Crystal  Symmetry  System  Functional  Remark  Surface energy σ [J/m^2]
rhombohedral Mo2Ti3  No. 166  (0001)-oriented surface, 9.1 Å thick  HSE12s  doubtful: it includes the strain energy of another functional's geometry  2.7